PbBiAsO5 (P-1) was studied in r²SCAN, where its vt (polycrystal) equals 1.771 km/s and its Debye temperature from elastic constants equals 230.9 K.
Co3Pt4Cu5 (P3m1) (fixed Co3Ag4Cu5 cell) was studied in r²SCAN, where its vt (polycrystal) equals 2.067 km/s and its Debye temperature from elastic constants equals 291.2 K.
Mn3Co4Al (Cmcm) was studied in PET-OMat-S (machine-learned potential), where its vt (polycrystal) equals 3.524 km/s and its Debye temperature from elastic constants equals 519.1 K.
Within HSE12s, GdYIn2Al4 (P4/mmm) is found to have a vt (polycrystal) of 3.050 km/s and a Debye temperature from elastic constants of 362.5 K.
Mo3Co2Cu3 (R32) (fixed Mo3Rh2Cu3 cell) was studied in PBEsol, where its vt (polycrystal) equals 2.447 km/s and its Debye temperature from elastic constants equals 342.3 K.
Within PBEsol, CoMn3 (P4/nmm) (remark: doubtful) is found to have a vt (polycrystal) of 4.034 km/s and a Debye temperature from elastic constants of 613.1 K.
Within PBEsol, Mg4CdBeS6 (P2/m) is found to have a vt (polycrystal) of 2.980 km/s and a Debye temperature from elastic constants of 387.4 K.
Zn8SeTe7 (Pmm2) was studied in r²SCAN, where its vt (polycrystal) equals 2.145 km/s and its Debye temperature from elastic constants equals 235.0 K.
MgZrRuRh (P-42m) was studied in PBEsol, where its vt (polycrystal) equals 2.969 km/s and its Debye temperature from elastic constants equals 393.7 K.
Within r²SCAN, SrCaO4 (C2) is found to have a vt (polycrystal) of 3.206 km/s and a Debye temperature from elastic constants of 443.1 K.
Within HSE06, Nb2Rh (Fmmm) is found to have a vt (polycrystal) of 2.187 km/s and a Debye temperature from elastic constants of 290.5 K.
Within BEEF-vdW, Cd3Hg2S5 (Imm2) is found to have a vt (polycrystal) of 1.593 km/s and a Debye temperature from elastic constants of 178.0 K.